Calculated properties

Compound, System, Theory, Remark, Result
underdense amorphous InGaZnO4 of density 5.53 g/cm³, "Zn atom (neighbours O at 1.87, 1.95 and 2.00 Å; nearest metal In at 3.02 Å; 2.02 Å from the defect) at an O vacancy (charge +1; the missing O was bonded to 2 In, 1 Ga and 1 Zn; nearest metals Ga at 1.7 Å, Zn at 2.0 Å, In at 2.5 Å, In at 2.9 Å and Ga at 3.2 Å)", r²SCAN, not checked against measurements; a learned potential made the glass; the isotropic part lacks core polarization; this form is never the stable one in HSE06, ⁶⁷Zn isotropic hyperfine parameter A_iso 83.1 MHz; zinc-67 principal hyperfine parameter A of smallest magnitude 75.9 MHz; intermediate-magnitude ⁶⁷Zn A-tensor principal component 79.4 MHz; ⁶⁷Zn hyperfine principal value (largest in magnitude) 94.2 MHz
neutral loss of OH on electron ionization of gaseous RhF(OH) (products: RhF⁺ + OH + 2 e⁻), -, PBE0-D3(BJ)//ωB97X-D3(BJ), not checked against measurements, thermodynamic threshold energy at 0 K 12.49 eV
isolated neutral Nb–I diatomic system, lowest-energy spin-unrestricted solution found, scalar-relativistic PBE0, unlike r2SCAN's, Nα − Nβ at R = 0.6 Å 2; Nα − Nβ at R = 1.5 Å 2; Nα − Nβ at R = 1.6 Å 2; Nα − Nβ at R = 1.8 Å 2
cubic Dy2O3, Na_{i} center, HSE, this charge state isn't settled, "nearest-neighbour Na–O distance, charge state +1 2.30 Å; nearest-neighbour Na–O distance, charge state -1 2.29 Å"
an isolated pair of neutral Ru and In atoms, "lowest electronic state found, the interaction energy over the bare nuclei's repulsion", scalar-relativistic r²SCAN, not checked against measurements, screening function at r = 1.4 Å 0.00192; screening function at r = 1.5 Å 0.00133; screening function at r = 1.6 Å 0.000906; screening function at r = 1.8 Å 0.000346; screening function at r = 2 Å 5.57e-05; screening function at r = 2.2 Å -8.21e-05
the gas-phase ligand exchange IrF6 + SiCl4 → IrClF5 + SiCl3F, -, transition-state theory with Eckart tunneling on ωB97M-V//ωB97X-D3(BJ), not checked against measurements; strong spin-orbit coupling is left out, "log₁₀ reaction probability per collision (100 °C, high-pressure limit) -18.2; log₁₀ reaction probability per collision (200 °C, high-pressure limit) -15.2; log₁₀ reaction probability per collision (300 °C, high-pressure limit) -13.2; log₁₀ reaction probability per collision (400 °C, high-pressure limit) -11.7"
amorphous HfO2 film surface with an areal OH density of 6.7/nm², "reaction O-H* + Hf(NMe2)4 → O-Hf(NMe2)3* + HNMe2 (Hf(NMe2)4 = tetrakis(dimethylamido)hafnium) at a full inhibitor layer of trimethoxy(propyl)silane (bound by Si(nPr)(OMe)3 + H* → SiC5H13O2* + CH4O; 2.5 per nm²), less one molecule per cell,, surface cell area 1.19 nm², p = 10 Pa", transition-state theory on ωB97M-V//r²SCAN+rVV10, "not checked against measurements; from a constrained structure, not a true saddle; one patch of a glass that a learned potential made; the top may be a constrained point on the way into the layer; with estimated vibrations", "log10 of net reaction events per site per second at 150 °C, disregarding competing reactions -4.8; log10 of net reaction events per site per second at 250 °C, disregarding competing reactions -5.3; log10 of net reaction events per site per second at 350 °C, disregarding competing reactions -5.7"
"lone Ru adatom at an A step (square microfacet) of Ru(0001), with Mg at every third step-edge site", -, r²SCAN+rVV10, "this method missed its lab check on barriers; the adatom is metastable, as it's lower once it enters or rearranges the surface; the slab's magnetism may be an artefact; the added element's arrangement is assumed", "hop barrier for an adatom attached at the step's foot, moving along the step 1.491 eV; step-edge crossing barrier for a downward hop, referenced to the adatom at the upper edge 0.833 eV; activation energy for step descent via the exchange mechanism, starting at the upper edge 0.424 eV"